Simulation summary

r2SCAN, with independent particles predicts that La4As3S (space group Cmmm) (gap: HSE06, wavelength: 193, period: 100, width: 30, height: 150) has a refractive index n of the film at 193 nm of 2.28 and a k (film, λ = 193 nm) of 1.87.
Boltzmann equation in r2SCAN, with V's mass set to 10 gives Ga4V2O9 (space group #12) (temperature: 300, mass of: V, mass: 10.0) (remark: without scattering by spins) a b-axis lattice thermal conductivity at 300 K (BTE, r2SCAN) with the atomic mass of one element changed of 15.94 W/m-K and a κL along c at 300 K (r2SCAN BTE, mass of one atomic species changed) of 12.32 W/m-K.
r²SCAN predicts that a (310)-oriented surface of Cd3BeTe4 (space group #215) (remark: perhaps lowered by a distortion) has a surface energy σ of 0.37 J/m².
HSE06 predicts that PbHf(BO3)2 (space group #148) has a calculated energy gap of 5.60 eV.